substitutional nitrogen (N_O) near the interface in an amorphous SiO2-on-InGaZnO4 stack, both layers amorphous, at a depth of 0.8 Å in amorphous InGaZnO4 from interface 1, with 1 Ga, 1 In and 1 Si nearest neighbors | HSE06 (remark: one site in one model; a metastable level; the glass itself may hold the carrier; includes a wider rearrangement of the stack; this method missed its lab check) | +1/0 CTL referenced to the VBM of amorphous InGaZnO4 1.74 eV | CTL (+1/0) depth below the a-InGaZnO4 CBM 0.89 eV | +1/0 CTL referenced to the VBM of amorphous SiO2 2.11 eV | CTL (+1/0) depth below the a-SiO2 CBM 5.36 eV